Computed values

rhombohedral BaTiO3 [R3m] / r²SCAN / frequency of the lowest Γ-point optical mode (negative values denote imaginary frequencies) 170.4 cm⁻¹ / ε$_{∞}$ (isotropic average) 5.255 / static refractive index n(0) averaged over directions 2.292 / birefringence n$_{∥}$ − n$_{⊥}$ relative to the optic axis -0.110; vs observed: BaTiO3 (P4mm): electronic permittivity 5.8 (square of refractive index), size of the birefringence 0.064 (single crystal, at 600 nm); BaTiO3 (perovskite): refractive index 2.4 (single crystal, n0)
Mg$_{2}$Sb [I4/mmm] / PET-OMAD-S (machine-learned potential) / frequency of the lowest Γ-point optical mode (negative values denote imaginary frequencies) 60.85 cm⁻¹